Calculated properties

| Crystal | Space group | Case | Theory | Elastic constant C44 [GPa] | Poisson's ratio (Hill average) | Longitudinal speed of sound in a polycrystal [km/s] | Transverse speed of sound in a polycrystal [km/s] | Elastic Debye temperature [K] |
|---|---|---|---|---|---|---|---|---|
| CaAuAg3 | I4mm | on the lattice of CaAuCd3 | MACE-MPA-0 (machine-learned potential) | 11.58 | 0.330 | 2.352 | 1.185 | 135.2 |
| C1 Cl6 Sr6 Te1 | P4/mmm | - | PET-OMat-S (machine-learned potential) | 11.77 | 0.234 | 3.974 | 2.343 | 243.1 |